DFT results

With r²SCAN, we obtain for Ca<sub>2</sub>PtRhO<sub>6</sub> (space group C2/m) a net spin moment of 0.0 μB/atom.
Calculations on Li6Ce4F19 (space group I23) with r2SCAN+U yield a net spin moment of 0.1 μB/atom.
With r2SCAN+U, we obtain for clinopyroxene CaNiGe<sub>2</sub>O<sub>6</sub> a net spin moment of 0.0 μB/atom.
With r²SCAN, we obtain for KNa<sub>4</sub>Cu<sub>3</sub>Cl<sub>12</sub> (space group Im-3) a net spin moment of 0.1 μB/atom.